Calculated properties

* α-quartz SiO2(0001), 9.7 geminal silanols/nm², after OH → Cl exchange of 9.7 per nm², one impact of a neutral 50 eV Ar atom, incidence normal to the surface, impact site 0.1 Å from the uppermost Si atom, passing 1.31 Å from Cl sitting 1.5 Å above the top and 0.10 Å from Si sitting at the top, target at 0 K, taken at the strongest force on the projectile: r²SCAN (remark: not checked against measurements; one trajectory, not a mean) E_pot relative to the resting slab plus the isolated projectile 17.82 eV